{"formula": "atomic S on the Ta(110) surface", "case": "1.6 S atoms/nm², most stable site", "xc": "rev-vdW-DF2", "remark": "this method missed its lab check on pure metals", "ΔE_S = E(S*) − E(*) − [E(H2S, gas) − E(H2, gas)] [eV]": -3.46}
{"formula": "atomic B on the N-terminated ε-TaN(10-11) surface", "case": "B at 1.2 at./nm², strongest binding site", "xc": "rev-vdW-DF2", "remark": "this method missed its lab check on pure metals", "energy change on dissociating gaseous BH3 into one B adatom and 3/2 H2(g) (negative if energy is released) [eV]": -0.51}
{"formula": "one HF molecule on free-standing pristine monolayer InSe", "xc": "rev-vdW-DF2 on r2SCAN+rVV10 geometries", "remark": "r2SCAN+rVV10 missed its lab check on the few such cases measured", "physical adsorption energy (negative = energetically favorable) [eV]": -0.148}
{"formula": "one Ar atom on a free-standing graphene sheet bearing a Stone–Wales defect", "xc": "rev-vdW-DF2 on r2SCAN+rVV10 geometries", "remark": "r2SCAN+rVV10 missed its lab check on the few such cases measured", "physical adsorption energy (negative = energetically favorable) [eV]": -0.099}
{"formula": "GaAs(110) surface without adsorbates", "case": "reaction Sb2(g) → Sb2* (adsorption of a growth species), 1.35 nm² supercell", "xc": "ωB97M-V//r2SCAN+rVV10", "remark": "not checked against measurements; its electronic state is in doubt", "energy change on adsorption ΔE [eV]": -1.64}
{"formula": "one H2O molecule on free-standing graphene with a six-atom hole (one ring)", "xc": "r2SCAN+rVV10", "remark": "r2SCAN+rVV10 missed its lab check on the few such cases measured; the molecule can also react with the sheet", "physical adsorption energy (negative = energetically favorable) [eV]": -0.263}
{"formula": "one Ne atom on free-standing monolayer 1H-MoS2 with two neighbouring S vacancies in the upper face", "xc": "rev-vdW-DF2 on r2SCAN+rVV10 geometries", "remark": "r2SCAN+rVV10 missed its lab check on the few such cases measured", "E_ads,phys (upper side, < 0 if bound) [eV]": -0.047}